Computed values

low-density a-InGaZnO$_{4}$ model with ρ = 4.75 g·cm⁻³, O atom (bonded to 2 Ga and 1 Zn; 3.37 Å from the defect) at an O vacancy holding one H (charge +1; as H on metal; the missing O was bonded to 2 In, 1 Ga and 1 Zn; nearest metals Ga at 2.0 Å, In at 2.0 Å, In at 2.5 Å, Zn at 2.8 Å and Zn at 3.5 Å) by r2SCAN (remark: not checked against measurements; a learned potential made the glass; without the cell's charged background, about 0.2 eV higher per unit of positive charge; with the core hole its sign may differ) → initial-state contribution to the O 1s binding energy shift from the average over O atoms in the defect-free film 0.16 eV, initial-state ΔBE(O 1s) vs. the same atom without the defect 0.04 eV